DFT results

We ran HSE on Cs3KS2 (P-4m2) and found that its V/N is 42.9 A^3/atom.

When a sheet of ScSbSeTe2 (C2/m) (1 layer) is calculated with LDA, the valence band maximum below the vacuum level is 5.25 eV.

When Sn4SO7 (R3) is calculated with SevenNet-0 (machine-learned potential), the arithmetic mean of the Voigt and Reuss shear moduli is 22.70 GPa, the VRH Young's modulus is 64.82 GPa, the ω_max(Γ) of the simulation cell is 574.6 cm^-1, the energy relative to the composition-weighted average of SnO2 and SnS2 in their Pa-3 forms is 122.4 meV/atom, the Hill-averaged Poisson ratio is 0.428 and the polycrystalline P-wave velocity is 5.132 km/s.

We ran mBEEF on Mg2Sc2Co (I4/mmm) and found that its DOS within ~0.4 eV of EF is 0.404 states/eV per atom, its spin polarisation of the electronic states near the Fermi level is 14.81 % and its largest on-site spin moment is 1.369 μB.

When O replacing N (next to 1 Al, 1 In and 4 Sc) in Sc5In2AlN8 (C222) (1/16 substitution) is calculated with HSE (remark: doubtful: it includes the strain energy of another functional's geometry), the ΔE_sub is -2.05 eV.

We ran HSE on Pd2AgZn (P4/mmm) and found that its DOS within ~0.4 eV of EF is 0.193 states/eV per atom.

When a RaMnSbF(100) slab (P4/nmm) (film 9.0 angstroms in thickness) is calculated with SOGGA (remark: not the ground state), the DOS within ~0.2 eV of EF is 0.509 states/eV per atom, the spin polarisation of the electronic states near the Fermi level is -15.66 % and the largest on-site spin moment is 3.308 μB.

When the (100) surface of Cs2HgClBr3 (Immm) (13.6 Å film) is calculated with PBEsol+D3(BJ), the calculated Eg^dir is 1.622 eV.

We ran PET-OMat-S (machine-learned potential) on a trivanadium tetrasulfide(110) slab (C2/m) (film 15.3 angstroms in thickness) (remark: not the ground state) and found that its surface formation energy is 0.86 J/m².

We ran r2SCAN+SOC on Pb replacing Si (site 1 of 4) in Si2CGe (Pmc21) (1/16 substitution) (remark: doubtful: it includes the strain energy of another functional's geometry) and found that its ΔE_sub is 2.19 eV.

We ran HSE06+D3 on a sheet of Cu2TeBr6 (R-3) (1 layer) and found that its CBM effective mass is 0.51 mₑ.

We ran r²SCAN on La4Y4SnGe3O2 (Amm2) and found that its V/N is 25.1 A^3/atom.